| compound | space group | functional | result |
|---|---|---|---|
| Mo3NbTa4 | Pmmm, No. 47 | DFT-r2SCAN | Re(ε) at 633 nm -3.0; ε″(633 nm) 16 |
| Cs6OBr4 | R-3c, No. 167 | r²SCAN+rVV10 | CBM effective mass 0.40 m_e |
| Ga2Ag10Ca | Fmmm, No. 69 | DFT-r2SCAN | density of states at the Fermi level 0.29 per eV per atom |
| Sr2ZrTiO6 | I4/m | DFT-r2SCAN | in-plane (ab) hole effective mass 3.0 m_e; c-axis hole effective mass 1.3 m_e |
| InAu4Sb | P2/c, No. 13 | DFT-r2SCAN | reflectivity at 450 nm 64 %; reflectivity at 550 nm 73 %; reflectivity at 633 nm 74 %; reflectivity at 650 nm 74 % |
| La5Sb3 | P6_3/mcm, No. 193 | r²SCAN+rVV10 | volume 33 Å³/atom |
| manganese trichloride | C2/c, No. 15 | r²SCAN+U+rVV10 | shortest Mn–Cl bond length 2.27 Å |
| BiAuO2 | P21/m | DFT-r2SCAN | CBM effective mass 0.35 m_e |
| MoTa2Ti3 | P-1, No. 2 | DFT-r2SCAN | mean Bader effective charge QB of Ti 0.85 e; mean Bader effective charge QB of Ta -0.55 e; mean Bader effective charge QB of Mo -1.47 e |
| carbon disulphide | Cmce, No. 64 | r²SCAN+rVV10 | c-axis hole effective mass 0.83 m_e; effective hole mass parallel to a 2.4 m_e; b-axis hole effective mass 5.4 m_e |
| Zn8Cu3Y3 | Immm, No. 71 | DFT-r2SCAN | ΔEf -0.3 eV atom⁻¹ |
| CuRhNi2 | I4/mmm, No. 139 | DFT-r2SCAN | bulk elastic modulus 211 GPa |
| Zr3Y2CaN6 | C2/m, No. 12 | DFT-r2SCAN | interband contribution to ε2 at 0.5 eV 9.0; interband contribution to ε2 at 0.75 eV 3.2; interband contribution to ε2 at 1 eV 1.7; interband contribution to ε2 at 1.25 eV 1.0; interband contribution to ε2 at 1.5 eV 0.65; interband contribution to ε2 at 2 eV 0.44 |
| Li4CuWO6 | C2 | r²SCAN+U | principal EFG component Vzz at the Cu site 21.9 ×10²¹ V/m²; Cu-site field-gradient asymmetry parameter 0.09; magnitude of e²qQ/h at the Cu site 117 MHz; highest pure quadrupole resonance frequency of copper 58.4 MHz; principal EFG component Vzz at the W site -18.7 ×10²¹ V/m²; W-site field-gradient asymmetry parameter 0.37 |
| Zn4P6S18 | C2/m, No. 12 | r²SCAN+rVV10 | bulk elastic modulus 19 GPa |
| Ga5Ag7La | Imm2, No. 44 | DFT-r2SCAN | interband contribution to ε2 at 3 eV 9.8; interband contribution to ε2 at 5 eV 5.1 |
| ScBiSr2O6 | R-3, No. 148 | r²SCAN shifted to the HSE06 gap | ordinary refractive index at 589 nm 2.08; c-axis refractive index at 589 nm 2.05 |
| TlCoCrSe3 | P21/m | DFT-r2SCAN | CBM effective mass 2.40 m_e |
| Bi2CoO6 | P321 | DFT-HSE06 | calculated band gap 0.0 eV |
| HfIn2F6 | P-3m1, No. 164 | DFT-r2SCAN | mean Bader effective charge QB of In 0.87 e; mean Bader effective charge QB of Hf 2.93 e; mean Bader effective charge QB of F -0.78 e |
| Ac2ScInO6 | P21/c | DFT-r2SCAN | energy separation ΔE to the next valence band 0.07 eV |
| CsGeH3 | Pnma, No. 62 | r²SCAN shifted to the HSE06 gap | zero-frequency electronic refractive index 1.83; high-frequency dielectric constant 3.36; optical constant n at 589 nm 1.91; long-wavelength birefringence 0.023; birefringence Δn at 589 nm 0.025; Vd 14 |
| Sc5SbAs4 | I4/m | DFT-r2SCAN | average Bader volume per Sc atom 11.3 Å³; average Bader volume per Sb atom 34.9 Å³; average Bader volume per As atom 30.9 Å³ |
| AlFe8NbTa2 | P3m1, No. 156 | DFT-r2SCAN | Nb magnetic moment -0.37 μ_B; Al magnetic moment -0.10 μ_B |
| carbon | R-3m, No. 166 | r²SCAN+rVV10 | interband contribution to ε2 at 0.5 eV 16; interband contribution to ε2 at 0.75 eV 12; interband contribution to ε2 at 1 eV 8.4; interband contribution to ε2 at 1.25 eV 7.5; interband contribution to ε2 at 1.5 eV 6.6; interband contribution to ε2 at 2 eV 5.5 |
| Al3CuPr | I4mm, No. 107 | DFT-r2SCAN | unscreened plasma frequency 4.59 eV; root-mean-square Fermi velocity 7.89 ×10⁵ m/s; product of resistivity and mean free path 19.8 ×10⁻¹⁶ Ω m²; minimum plasma energy ħω_p 4.05 eV; max. plasma freq. 4.83 eV; resistivity–mean free path product along the best axis 18.5 ×10⁻¹⁶ Ω m² |
| InAgCuPt | F-43m, No. 216 | DFT-r2SCAN | wavelength of the reflectance dip 400 nm; reflectance at the dip 30 % |
| UCoP2 | P4/nmm | DFT-r2SCAN | ρ × λ (worst axis) 55.5 ×10⁻¹⁶ Ω m²; transport spin polarization -63 % |
| GaCu2Sc3 | P-3m1, No. 164 | DFT-r2SCAN | interband contribution to ε2 at 3 eV 9.8; interband contribution to ε2 at 5 eV 11 |
| La2ZrIrP2O2 | P-4m2 | DFT-r2SCAN | volume 19 Å³/atom |
| PtCuSbO6 | C2/c, No. 15 | r²SCAN+U | mean Bader effective charge QB of Cu 1.33 e; mean Bader effective charge QB of Pt 1.75 e; mean Bader effective charge QB of Sb 3.01 e; mean Bader effective charge QB of O -1.02 e |
| Sc3SnO | P4/mbm | DFT-r2SCAN | shortest Sc–O bond length 2.21 Å; shortest Sc–Sn bond length 2.93 Å |